Formula	Space group	System	observed	Theory	Remark	Result
quartz (SiO2)	P3_221	-	band gap = 9.0 eV (quartz, approximate)	PBE+D2	-	calculated band gap Eg 5.90 eV
EuZrS3	Pnma	-	-	PBE+U	-	formation energy -2.09 eV/atom
HfSnO4	Cmmm	+3% biaxial strain in the (001) plane	-	DFT (PBEsol)	-	calculated direct band gap 1.851 eV
HgGeO3	R32	-3% biaxial strain in the (0001) plane, other dimensions held	-	WC	-	strain energy 33.01 meV per atom; average in-plane normal stress (+ tensile, − compressive) -16.06 GPa
VNbO4	Cmmm	+2% uniaxial strain along [010]	-	DFT (PBE)	-	length of lattice vector a 6.630 Å; lattice constant b 6.865 Å; lattice constant c 2.981 Å; volumetric mass density 5.088 g/cm^3; average nearest-neighbor distance 1.999 Å; distance from vanadium to the closest atom in its first coordination shell 1.981 Å
LuScAl2O6	I-42m	-	-	r2SCAN meta-GGA	-	volume per atom 9.6 Å3/atom
Mg2CdZn3O6	Cm	+1% biaxial strain in the (001) plane	-	HSE06@PBE	-	calculated direct band gap 2.536 eV
La5Si5I3	C2/m	-3% biaxial strain in the (001) plane, other dimensions held	-	DFT (PBEsol)	-	average nearest-neighbor distance 2.806 Å; distance from silicon to the closest atom in its first coordination shell 2.340 Å; distance from Si to its farthest first-shell neighbor 2.424 Å
CaCo2O4	Pmmn	-	-	r²SCAN+rVV10	-	volume per atom 10.6 Å3/atom
La2CoZrO6	Fm-3m	-	-	r²SCAN+rVV10	not the ground state	magnetic moment 0.30 μB per atom
AgPrH2	P-3m1	at 1.5 GPa	-	r2SCAN meta-GGA	-	calculated band gap Eg 0.00 eV
WPt	P4/mmm	-4.5% uniaxial strain along [110]	-	DFT (PBEsol)	-	volume per atom 15.0 Å3/atom